First-principles data

Q: What does r2SCAN+rVV10 give for Bi_4 cluster on monolayer MoSe2 (most stable 3D or vertical isomer)?
A: The minimum Bi–Bi distance within the cluster is 2.98 Å, the d_min to surface Se is 3.81 Å, the net atomic charge summed over the cluster, Bader method is 0.16 e, the net spin magnetization of the cluster by Hirshfeld partitioning is 0.0 μ_B and the cluster–support adhesion energy, E_adh (gas-phase cluster fixed in the adsorbed geometry as reference, positive for binding) is 0.73 eV.

Q: What does PBEsol give for Bi_5 cluster on uncovered β-Mo2N(001) (most stable 3D or vertical isomer)?
A: The minimum Bi–Bi distance within the cluster is 2.99 Å, the d_min to surface N is 2.61 Å, the net atomic charge summed over the cluster, Bader method is -0.17 e, the net spin magnetization of the cluster by Hirshfeld partitioning is 0.0 μ_B and the cluster–support adhesion energy, E_adh (gas-phase cluster fixed in the adsorbed geometry as reference, positive for binding) is 8.20 eV.

Task: estimate the r2SCAN+rVV10 result for a 2-atom Bi cluster on bare β-Si3N4(0001) (lowest flat-lying form) (remark: the surface is metastable, as it has a lower form).
Answer: minimum Bi–Bi distance within the cluster 3.14 Å, d_min to surface N 2.22 Å, net atomic charge summed over the cluster, Bader method 0.93 e, net spin magnetization of the cluster by Hirshfeld partitioning 0.0 μ_B and cluster–support adhesion energy, E_adh (gas-phase cluster fixed in the adsorbed geometry as reference, positive for binding) 5.13 eV

Q: What does r2SCAN+rVV10 give for a 4-atom Bi cluster on Al(111) (lowest flat-lying form)?
A: The minimum Bi–Bi distance within the cluster is 3.17 Å, the d_min to surface Al is 2.77 Å, the net spin magnetization of the cluster by Hirshfeld partitioning is 0.0 μ_B and the cluster–support adhesion energy, E_adh (gas-phase cluster fixed in the adsorbed geometry as reference, positive for binding) is 7.16 eV.